First-principles data

bare monoclinic ZrO2(-111), surface Zr atom (bonded to 6 O, and to N of the adsorbate; 1.3 Å below the adsorbate-free surface's top heavy atom; one of 2 alike) beside reacted SiMe3(NHSiMe3) (split into C3H9Si (on O) and C3H10NSi (on Zr)), coverage 0.75 per nm²; r²SCAN ΔSCF on r²SCAN+rVV10 geometries (remark: its lab check passed, but had no case like this; its calibration, in a metal, may not carry over; other products may be lower; less sure for a transition metal in a compound); Zr 3d5/2 XPS binding energy referred to the vacuum level of the surface before adsorption and calibrated to a single measured peak: 186.68 eV